First-principles data

DFT-PBEsol gives the band of the bend of OH bonded to Al and Si (one mode per cell) at the reacting site after the step O-SiMe3* + Al2Me6 → O-Al2Me5* + SiMe4 (earlier: SiMe3(NMe2) binds at O-H and loses NMe2 as HNMe2) on α-cristobalite SiO2(101) with 4.9 single silanols per nm² (1.6 nm² cell) (remark: not checked against measurements; the product may have lower forms; rough, from few k-points) a per-cell infrared absorption intensity summed over x and y in the surface plane of 69 km/mol.
r²SCAN+rVV10 gives the band of the C-C stretch of CH bonded to two C and Ru (the 3rd highest in wavenumber of 4 such; one mode per cell) at the reacting site after the step RuCp2 → C10H9Ru* + H* (RuCp2 dissociates at a C-H bond of a ring) on bare Ru(0001) (1.0 nm² cell) (remark: not checked against measurements; the product may have lower forms) an IR intensity per cell with the field normal to the surface of 3.9 km/mol.
DFT-PBEsol predicts that the band of the Si-Cl stretch of Cl bonded to Si (2 modes per cell) at the reacting site after the step SiH2Cl2(g) → SiH2Cl* + Cl* (at two neighbouring top atoms (bare Si and bare Si)) on Si(111) with adsorbed H covering the rest of the surface (1.2 nm² per periodic cell) (remark: not checked against measurements; the product may have lower forms; rough, from few k-points) has a per-cell infrared absorption intensity summed over x and y in the surface plane of 49 km/mol.
rev-vdW-DF2 predicts that the band of the Ga-O stretch of OH bonded to Ga (the lower in wavenumber of 2 such; one mode per cell) at the reacting site before the step O-H* + O-AlCl2* → (O)2AlCl* + HCl (earlier: AlCl3 monomer binds at O-H and loses Cl as HCl) on OH-terminated amorphous InGaZnO4 (6.9 OH nm⁻²) (1.2 nm² per periodic cell) (remark: not checked against measurements; one small patch, and a learned potential made the glass; other bonds also changed, which the equation doesn't show) has an IR intensity per cell with the field normal to the surface of 4.3 km/mol.